First-principles data

MgZnHgTe3 [Imm2] (+2% biaxial strain in the (001) plane, other dimensions held) was studied in PBE0@PBE, where its theoretical band gap Eg equals 1.96 eV.
Within DFT (PBE), GaBAsSb [Pmm2] is found to have a volume per atom of 21.1 Å^3/atom.